Calculated properties

TiHfBaEuO6 (F-43m), (001)-plane biaxial strain: -2% | DFT-PBE | volume: 13 Å³ per atom